| Formula | Space group | Case | Theory | Remark | Classical thermal barrier for hole capture from the 1D configuration-coordinate model, starting charge state +4 [eV] | Activation barrier for capture of a hole at charge +4, Marcus model [eV] |
|---|---|---|---|---|---|---|
| alpha-quartz SiO2 | P3221 | P incorporated on the O sublattice (P_O), net spin 0 μB at charge +5 and 1 μB at charge +4 | DD-r²SCAN | it has rearranged away from the named sites; an unsure charge correction; one vibration describes it poorly; such barriers missed their lab check, and real ones can be far lower | 0.27 | 0.00 |